DFT results

With PBEsol+D3(BJ), we obtain for a (010)-oriented surface of indium aluminum arsenide (InAl₂As₃) (space group Imm2, No. 44) (18.7 Å thick) (remark: doubtful: it includes the strain energy of another functional's geometry) a surface energy of 1.05 J/m².
With LDA, we obtain for a (112̄0)-oriented surface of barium silicide (BaSi₂) (space group P6/mmm, No. 191) (4.1 Å thick) (remark: doubtful: it includes the strain energy of another functional's geometry) a surface energy of 0.74 J/m².
With LAK, we obtain for a (001)-oriented surface of scandium aluminum nitride (Sc₂AlN₃) (space group C2/m, No. 12) (17.7 Å thick) (remark: doubtful: it includes the strain energy of another functional's geometry) a surface energy of 2.10 J/m².
With PET-OMat-S (machine-learned potential), we obtain for the α-ZnCl₂(110) surface (9.7 Å thick) a surface energy of 0.21 J/m².